Computed values

amorphous SiO2 surface bearing 4.1 OH groups per nm², reaction [C4H12NSi]* + Ru(acac)2(CO)2 → [C4H12NSi]Ru(acac)2(CO)* + CO (Ru(acac)2(CO)2 = bis(acetylacetonato)dicarbonylruthenium) at a full inhibitor layer of bis(dimethylamino)dimethylsilane (bound by SiMe2(NMe2)2 + H* → SiC4H12N* + C2H7N; 2.1 per nm²), less one molecule per cell,, 1.45 nm² cell, gas at 10 Pa by transition-state theory on optB88-vdW//r2SCAN+rVV10 (remark: not checked against measurements; one patch of a glass that a learned potential made; the reference layer relaxed to a lower form; the slab has a lower form; with estimated vibrations) => log10 of the net rate per site in s⁻¹ at 150 °C, ignoring competing reactions -17.0, log10 of the net rate per site in s⁻¹ at 250 °C, ignoring competing reactions -12.5, log10 of the net rate per site in s⁻¹ at 350 °C, ignoring competing reactions -11.0